tetragonal chromium(II) oxide (CrO) [P4$_{2}$/mmc, #131], -2.4% biaxial strain in the (001) plane / MACE-MPA-0 (machine-learned potential) (remark: doubtful: it relaxed to a cell whose proportions differ from the given one's by over 8%) / volume 12.5 Å³/atom